Computed values

## HfZr<sub>4</sub>In (P4/mmm, no. 123)
DFT (PBEsol) results
average volume per atom: 22.0 Å^3/atom

## CsMg<sub>3</sub>ZnSbAs<sub>2</sub> (Pmm2, no. 25)
hybrid DFT (HSE06) results
electron band mass: 0.18 m₀

## CrPd<sub>12</sub>Zn<sub>3</sub> (P4/mmm, no. 123)
PET-OMat-S (machine-learned potential) results
remark: without LO-TO splitting
maximum zone-center phonon frequency (no LO-TO splitting): 211 1/cm

## Au3In2 (Fddd)
DFT (r2SCAN) results
heat of formation: -0.15 eV atom⁻¹

## Sc4PAsBi2 (P2/m)
DFT (LDA) results
calculated energy band gap: 0.00 eV

## chalcopyrite ZnSiP<sub>2</sub>
N12 results
directional harmonic mean hole mass ⟨1/m<sub>h</sub>*⟩⁻¹: 0.309 m₀
experiment: hole mass 0.4 m_e

## Mg2AlBiO6 (R3), -0.8% biaxial strain in the (0001) plane
DFT (PBEsol) results
strain energy E<sub>s</sub>: 1.636 meV atom⁻¹
mean in-plane stress (negative in compression): -2.812 GPa

## NaGaO<sub>2</sub> (P6<sub>3</sub>/mmc, no. 194)
HSE06@PBE results
calculated energy band gap: 2.69 eV

## Rb<sub>3</sub>MnFe<sub>2</sub>F<sub>9</sub> (P4/mmm, no. 123)
PBE+U results
lattice parameter along the a axis: 4.303 Å
length of lattice vector c: 12.60 Å

## CuAl2-type FeGe<sub>2</sub>, +3% uniaxial strain parallel to [100]
BEEF-vdW results
magnetic moment per atom: 0.45 μ_B/atom

## ordered Ta<sub>0.5</sub>Nb<sub>0.5</sub>N (Imm2, no. 44), +2.4% (001) biaxial strain
DFT (r2SCAN) results
largest N–ligand distance in the first coordination shell: 2.275 Å
ε<sub>⊥</sub> (normal to the (001) plane): -1.219 %

## Ba<sub>2</sub>BiI (R-3m, no. 166)
GW (G0W0@r2SCAN) results
calculated smallest direct gap: 1.973 eV

## Fe<sub>2</sub>Mn (P-3m1, no. 164)
DFT (PBEsol) results
magnetic moment per atom: 1.60 μ_B/atom

## Cs<sub>2</sub>Ba<sub>2</sub>STe<sub>2</sub> (C2/m, no. 12), constrained to the Cs<sub>2</sub>Pb<sub>2</sub>STe<sub>2</sub> lattice
DFT (r2SCAN) results
mean nearest-neighbour (NN) spacing: 3.161 Å
average distance from the Ba site to its first coordination shell: 2.794 Å

## Fe2CoGe (P4/mmm)
MACE-MPA-0 (machine-learned potential) results
bulk modulus B<sub>0</sub>: 180 GPa

## Co<sub>8</sub>NiPt (P3m1, no. 156)
EAM (force field) results
lowest zone-center optical phonon frequency (negative if imaginary): 36.05 1/cm

## C2H9N4S4P (Cc)
HSE06+D3(BJ) results
calculated energy band gap: 3.98 eV

## Sc<sub>2</sub>Cu<sub>2</sub>Al<sub>2</sub>InSn (Cmmm, no. 65), +2.25% (100) biaxial strain
PET-MAD-S 1.6 (machine-learned potential) results
strain energy E<sub>s</sub>: 7.384 meV atom⁻¹
mean in-plane stress (negative in compression): 2.814 GPa

## AgFe2SbTe4 (Aem2), -2.4% biaxial strain in the (001) plane
hybrid DFT (HSE06) results
remark: doubtful
calculated smallest direct gap: 0.500 eV

## WMoIrCu (Pmm2, no. 25), ε = +2% along [010], all other strain components zero
vdW-DF2 results
electronic density of states near the Fermi level (within about 0.2 eV): 0.689 states/eV per atom
Fermi-surface average of v<sub>F</sub>: 4.162 10⁵ m/s

## Cs<sub>4</sub>NaLiB<sub>2</sub>P<sub>4</sub> (Cm, no. 8)
DFT (LDA) results
average volume per atom: 27.8 Å^3/atom

## Al2PAs (Pmn21), +1.2% uniaxial strain along [010]
DFT (PBEsol) results
static dielectric constant ε<sub>0</sub>: 11.2

## TiSe<sub>5</sub> (Cmcm, no. 63), under 1 GPa
rev-vdW-DF2 results
calculated energy band gap: 0.00 eV

## ReTe2Cl12 (P-1), +1.2% uniaxial strain along [001]
hybrid DFT (HSE06) results
magnetic moment per atom: 0.20 μ_B/atom

## SrTa<sub>2</sub>O<sub>6</sub> (P-31m, no. 162), +2.4% (10-10) biaxial strain
MS0 results
remark: doubtful
electron band mass: 1.76 m₀

## ordered W<sub>0.8</sub>Mo<sub>0.2</sub>N (P-6m2, no. 187)
PET-OMat-S (machine-learned potential) results
heat of formation: -0.25 eV atom⁻¹

## Pd7Ge (Fm-3m)
optPBE-vdW results
ν<sub>VRH</sub>: 0.392
longitudinal sound speed in the polycrystalline material: 4.337 km s⁻¹
speed of sound (shear waves, polycrystal): 1.829 km s⁻¹
Debye characteristic temperature from elastic data: 247.4 K

## La<sub>2</sub>CI<sub>2</sub> (P-3m1, no. 164), constrained to the Y<sub>2</sub>CI<sub>2</sub> lattice
r2SCAN+D3(BJ) results
bulk modulus B<sub>0</sub>: 76 GPa

## WRu4NiAl2 (R-3m), +1.2% biaxial strain in the (10-10) plane
PET-OMAD-S (machine-learned potential) results
average volume per atom: 13.5 Å^3/atom

## IrSbP (P2<sub>1</sub>/c, no. 14), +1.6% biaxial strain in (001), no Poisson relaxation
hybrid DFT (HSE06) results
calculated smallest direct gap: 1.439 eV
strain energy E<sub>s</sub>: 12.40 meV atom⁻¹
mean in-plane stress (negative in compression): 6.610 GPa

## YLuC<sub>3</sub>N<sub>6</sub> (R3, no. 146), constrained to the LuScC<sub>3</sub>N<sub>6</sub> lattice
hybrid DFT (HSE06) results
strong optical absorption onset E<sub>onset</sub> at 10 μm⁻¹: 5.146 eV
reflectance at 589 nm: 10.30 %
RI at 589 nm: 1.945
absorption index k at 589 nm: 0.000
RI at 193 nm: 2.127
absorption index k at 193 nm: 0.860

## AgAlGeS<sub>4</sub> (I-4, no. 82), -1% uniaxial strain parallel to [001]
TASK results
strong optical absorption onset E<sub>onset</sub> at 10 μm⁻¹: 3.483 eV
reflectance at 589 nm: 16.31 %
RI at 589 nm: 2.355
absorption index k at 589 nm: 0.000
RI at 193 nm: 2.626
absorption index k at 193 nm: 1.457